{"compound": "free-standing (101)-oriented film of polar orthorhombic HfO2 (Pmn21, 6 cation layers thick)", "system": "(hkl) referred to 3.4 × 5.1 × 3.8 Å, 2 H2O adsorbed on either face per 26 Å² cell, faces denoted by the polarization sense as cut", "method": "one-shot HSE06 on r²SCAN+rVV10 orbitals and geometries", "remark": "not checked against measurements; the film left that phase as it relaxed, and what it became depends on the search; sensitive to the arrangement of H; the k-mesh can miss a band edge", "ionization energy at the positive polar face [eV]": 7.96, "ionisation energy at the polarisation's negative face [eV]": 7.86, "electron affinity E_vac − EC on the side with positive bound polarization charge [eV]": 1.69, "electron affinity χ of the negatively poled surface [eV]": 1.60, "calculated Eg (counting any surface states) [eV]": 6.26}
{"compound": "isolated TiO2(110) slab of 12 cation layers cleaved from bulk anatase (I41/amd)", "system": "3 H2O adsorbed on each surface per 25 Å² cell", "method": "r²SCAN+rVV10", "remark": "the same calculation in HSE06 missed its lab check; some molecules are loosely bound and turn easily; sensitive to the arrangement of H; the k-mesh can miss a band edge", "bulk-referenced IP of the surface with the higher vacuum energy [eV]": 6.17, "IP (bulk VBM, lower-vacuum-level side) [eV]": 6.12}